DFT results

| Formula | Case | Method | Remark | Harmonic wavenumber [cm⁻¹] |
|---|---|---|---|---|
| clean Si(001)-(2×1) surface | gain peak (mostly the antisymmetric stretch of H bonded to Ge and Si) in the infrared difference spectrum (after less before, reacting groups only, field normal to the surface, 20 cm-1 line width) of the step Ge2H6(g) → Ge2H5* + H* (at neighbouring atoms of two dimers in one row (bare Si and bare Si)), 2.4 nm² cell | r2SCAN+rVV10 | the product may have lower forms | 1583 |